SevenNet-0 (machine-learned potential) predicts that the cobalt nickel silicide CoNi3Si8 (Pm-3m) (-0.8% biaxial strain in the (110) plane) has an E_strain of 0.618 meV atom⁻¹ and a mean in-plane normal stress in the tension-positive convention of -0.972 GPa.

PET-MAD-S 1.6 (machine-learned potential) gives the yttrium scandium aluminum nitride YSc2AlN4 (I4/mmm) (-1.2% uniaxial strain along [001]) an E_strain of 2.210 meV atom⁻¹ and a longitudinal stress in uniaxial tension (+) or compression (−) of -5.089 GPa.

r2SCAN predicts that the hafnium germanide Hf2Ge (I4/mcm) (+3% biaxial strain in the (100) plane, other dimensions held) (remark: doubtful) has an E_strain of 34.71 meV atom⁻¹.

LDA predicts that CuAu-I GaAlAs2 (+0.5% uniaxial strain along [100]) has an E_strain of 0.190 meV atom⁻¹ and a longitudinal stress in uniaxial tension (+) or compression (−) of 0.566 GPa.

PBE gives a 2D slab of vanadium rhenium sulfide VReS4 (+4.5% uniaxial strain along a shortest lattice vector) an E_strain of 18.81 meV atom⁻¹ and a uniaxial stress as force per unit width (positive for tension) of 4.596 N/m.

r2SCAN gives the cadmium mercury telluride Cd2HgTe3 (P3m1) (+0.75% shear strain between [1-100] and [11-20]) an E_strain of 0.117 meV atom⁻¹ and a tangential stress of 0.121 GPa.

PBEsol gives Al3Ga5As2Sb6 (Pm) (+2.4% uniaxial strain along [010], other dimensions held) an E_strain of 4.293 meV atom⁻¹ and a longitudinal stress in uniaxial tension (+) or compression (−) of 2.157 GPa.

PET-MAD-S 1.6 (machine-learned potential) predicts that hexagonal antiperovskite Ba3NaN (+3% shear strain between [0001] and [1-100]) has an E_strain of 0.377 meV atom⁻¹ and a tangential stress of 0.099 GPa.